{"formula": "Fddd SrN6(011) on Cmcm SnSe(010), fit 2", "xc": "r²SCAN+rVV10", "work of separation W_sep [J/m²]": 0.252, "shortest film–substrate distance [angstrom]": 3.02, "interface dipole [eV]": 0.102}